Task: estimate the DFT (LDA) result for polar orthorhombic (Pca21) Hf0.5Zr0.5O2 with Sn on 6.25% of the cation sites ((111) film at +2% biaxial strain, one quasi-random Hf15Zr15Sn2O64 cell, single domain, axis 1 the long one and 3 along the polarization as counted from fluorite) (remark: not checked against measurements).
Answer: second-order elastic constant C11 304 GPa, second-order elastic constant C22 378 GPa, second-order elastic constant C33 369 GPa, second-order elastic constant C23 115 GPa, second-order elastic constant C13 79 GPa and second-order elastic constant C12 112 GPa